Formula, System, Functional, Remark, "IR intensity gain per cell, expressed as a single line of equal peak height [km/mol]"
clean Si(001)-2×1, "gain peak (mostly the As-H stretch of AsH2 bonded to Ge; the lower in wavenumber of 2 such) in the infrared difference spectrum (after less before, reacting groups only, field normal to the surface, 20 cm-1 line width) of the step AsH3(g) → AsH2* + H* (at neighbouring atoms of two dimers in one row (bare Ge and bare Ge)), 2.4 nm² cell", r²SCAN+rVV10, not checked against measurements; the product may have lower forms, 1.1